Computed values

rhombohedral Hf2Rh4ScZn (space group R-3m), Hg at the Zn position, substitution level 1/4 by r2SCAN => substitution energy 0.89 eV
trigonal Al2Ga4PSb5 (space group P3m1), Ge at the Ga position (site 4 of 4), substitution level 1/12 by PBEsol => substitution energy 0.96 eV
tetragonal IrRh2Ti3 (space group P4/mmm), Nb at the Ti position (next to 8 Rh and 4 Ti), substitution level 1/12 by HSE06 (remark: doubtful: it includes the strain energy of another functional's geometry) => substitution energy 0.68 eV
C11b Ge2Mo, Fe at the Ge position, substitution level 1/18 by HSE06 => substitution energy 1.10 eV